First-principles data

crystal; system; functional; remark; result
bare monoclinic-phase HfO2 (001) substrate; "surface Hf atom (bonded to 6 O, and to O of the adsorbate; 1.1 Å below the adsorbate-free surface's top heavy atom) beside reacted HCOOH (split into CHO2 (on Hf) and H (on O)), surface concentration Γ = 0.95 nm⁻²"; r2SCAN ΔSCF on r2SCAN+rVV10 geometries; "its lab check passed, but had no case like this; the surface is metastable, as it has a lower form; its calibration, in a metal, may not carry over; other products may be lower; less sure for a transition metal in a compound"; Hf 4f7/2 BE (vs. E_vac of the adsorbate-free surface, one-point calibration to experiment) 22.43 eV
RhO(MeCp) adsorbed on Rh(100); -; rev-vdW-DF2; "this method missed its lab check; a bond is so stretched that an adsorbate may be little more than its pieces"; formation energy referenced to solid Rh and gas-phase CH4, H2O and H2 5.05 eV
interstitial H near the HfO2–GaAs(001) interface (Ga-terminated GaAs); 0.1 Å into the amorphous HfO2 from interface 2, the lower cation-terminated (001) face of GaAs against HfO2, bonded to 1 O at charge +1, bonded to 1 Ga + 1 Hf at charge -1, Fermi level at the VBM of GaAs, against H2 molecules; HSE; "one site in one model; not checked against measurements"; "formation energy for a defect charge of +1 -0.26 eV; formation energy for a defect charge of -1 1.82 eV"
gas-phase dissociative ionization e⁻ + SeH(NHtBu) → Se(NHtBu) + H⁺ + 2 e⁻; -; CCSD(T)//ωB97X-D3(BJ); not checked against measurements; thermochemical threshold at 0 K 16.36 eV